Calculated properties

Pd3PtSn4 (No. 6) was studied in revTPSS (remark: doubtful: it includes the strain energy of another functional's geometry), where its PdSn–PtSn mixing energy (Pnma endmembers as reference) equals -6.863 meV atom⁻¹.